Calculated properties

According to r²SCAN+SOC, Y substituting for Sn in L12 Ni3Sn (Pm-3m) (1 in 8) has a DOS near EF (about ±0.4 eV) of 0.805 states/eV per atom. At the r²SCAN+SOC level, a neutral Ti vacancy in Ti3Te (Pm-3n) (32-atom supercell) shows a DOS near EF (about ±0.4 eV) of 1.207 states/eV per atom. At the hybrid DFT (HSE06) level, F replacing B (site 3 of 3) in hP12-WB2 (1-in-32 replacement) shows a DOS near EF (about ±0.4 eV) of 0.212 states/eV per atom. According to OFR2, a neutral Si-on-Ga antisite in Ca2Ir2GaSi (P4mm) (24-atom cell) has a DOS near EF (about ±0.4 eV) of 0.422 states/eV per atom. According to vdW-DF2, Hf5Te4Se4 (C2/m) has a DOS near EF (about ±0.4 eV) of 0.457 states/eV per atom. According to r²SCAN+D3(BJ)-ATM, a neutral Sn-on-Pd antisite defect (site 5 of 5) in TiPd12Sn3 (P4/mmm) (32-atom supercell) has a DOS near EF (about ±0.4 eV) of 0.377 states/eV per atom. At the hybrid DFT (HSE06) level, RhCuAg7 (Imm2) shows a DOS near EF (about ±0.4 eV) of 0.294 states/eV per atom and a ΔE_mix vs. I4/mmm RhCu8 and I4/mmm RhAg8 of 28.70 meV atom⁻¹. According to r²SCAN+rVV10, a neutral Ni vacancy (14-fold site) in RuPt2Ni2Al5 (P4mm) (40-atom supercell) has a DOS near EF (about ±0.4 eV) of 0.372 states/eV per atom. According to optB88-vdW, Cs2MoBr6 (Fm-3m) has a DOS near EF (about ±0.4 eV) of 0.430 states/eV per atom, a spin polarisation near the Fermi level of 99.59 % and a largest local magnetic moment (spin contribution) of 1.760 Bohr magnetons. At the DFT (PBEsol) level, Ag replacing Mg in Mg4IrCu (I422) (1-in-32 replacement) shows a DOS near EF (about ±0.4 eV) of 0.291 states/eV per atom. At the DFT (r2SCAN) level, CaAuMg2Ga (Fmm2) shows a DOS near EF (about ±0.4 eV) of 0.522 states/eV per atom. According to DFT (r2SCAN), Nb replacing Ta in Ta2Mn3Ge (R-3m) (1-in-8 replacement) has a DOS near EF (about ±0.4 eV) of 0.720 states/eV per atom, a spin polarisation near the Fermi level of 5.18 %, a net spin magnetic moment per cell of 18.81 Bohr magnetons and a largest local magnetic moment (spin contribution) of 2.093 Bohr magnetons. According to DFT (r2SCAN), a neutral C interstitial in Y8Ge5Te (I-4) (28-atom cell) has a DOS near EF (about ±0.4 eV) of 0.477 states/eV per atom. According to DFT (PBEsol), Co replacing Fe in MnFe3Si4 (R3) (1-in-12 replacement) has a DOS near EF (about ±0.4 eV) of 0.869 states/eV per atom, a spin polarisation near the Fermi level of -5.28 %, a net spin magnetic moment per cell of 2.542 Bohr magnetons and a largest local magnetic moment (spin contribution) of 0.491 Bohr magnetons. At the DFT (r2SCAN) level, AlB2-type NbB2 (P6/mmm) shows a DOS near EF (about ±0.4 eV) of 0.328 states/eV per atom. At the DFT (r2SCAN) level, Co replacing Rh in Rh2In9 (P2_1/c) (1-in-8 replacement) shows a DOS near EF (about ±0.4 eV) of 0.322 states/eV per atom. At the r²SCAN+SOC level, Nb2Se3Te (P-6m2) shows a DOS near EF (about ±0.4 eV) of 0.764 states/eV per atom. At the TPSS level, Ba2GeBi5 (I4mm) shows a DOS near EF (about ±0.4 eV) of 0.513 states/eV per atom. At the SCAN+rVV10 level, Hf9Zr6PSe20Te9 (P31m) shows a DOS near EF (about ±0.4 eV) of 0.160 states/eV per atom. According to r²SCAN+SOC, Sr substituting for Ba in Ba2Ir3O9 (I23) (1 in 4) has a DOS near EF (about ±0.4 eV) of 0.488 states/eV per atom. According to vdW-DF-cx, Ta2NbWCo8 (P3m1) has a DOS near EF (about ±0.4 eV) of 1.517 states/eV per atom, a spin polarisation near the Fermi level of -11.13 % and a largest local magnetic moment (spin contribution) of 0.968 Bohr magnetons. According to hybrid DFT (HSE06), a neutral Ta vacancy in Ta2CoAl3 (R-3m) (24-atom cell) has a DOS near EF (about ±0.4 eV) of 0.476 states/eV per atom. At the DFT (PBEsol) level, Fe replacing Mo in TiNbMo2 (P4/mmm) (1-in-16 replacement) shows a DOS near EF (about ±0.4 eV) of 1.075 states/eV per atom. According to DFT (r2SCAN), MoRh2Cu (I4/mmm) has a DOS near EF (about ±0.4 eV) of 0.574 states/eV per atom.